Computed values

PBEsol+U gives Ti2N2S (space group No. 36) (remark: doubtful) a reciprocal of the direction-averaged inverse hole effective mass of 1.518 m_e. r2SCAN meta-GGA gives InGa3SbP3 (space group No. 160) a reciprocal of the direction-averaged inverse hole effective mass of 0.213 m_e, a Voigt–Reuss–Hill shear modulus of 42.76 GPa, a VRH-averaged elastic modulus E of 106.9 GPa, a maximum zone-centre vibrational frequency of the computational cell of 337.1 1/cm, an alloy formation enthalpy from the P-43m parent compounds In4SbP3 and Ga4SbP3 of 21.14 meV per atom and a Poisson's ratio from the Hill-averaged bulk and shear moduli of 0.250. DFT (PBE) gives HfZrTiGeO8 (space group No. 82) a reciprocal of the direction-averaged inverse hole effective mass of 2.163 m_e. PBE+D3(BJ) predicts that a nanosheet of In4TeSe2S (space group No. 6) (1 monolayer) has a reciprocal of the direction-averaged inverse hole effective mass of 0.285 m_e.